* low-density amorphous InGaZnO4 (4.75 g/cm³) with one O atom replaced by F, at an O site originally bonded to Ga at 1.80 Å, Zn at 1.91 Å, Zn at 2.10 Å: r2SCAN (remark: a learned potential made the glass; not checked against measurements; one site in one model) reaction energy of filling the O vacancy (negative if favourable) (from ½F2, charge 0 when empty and +1 when filled, Fermi level at the conduction band minimum) -4.20 eV, reaction energy of filling the O vacancy (negative if favourable) (from ½F2, charge +2 when empty and +1 when filled, Fermi level at the conduction band minimum) -5.79 eV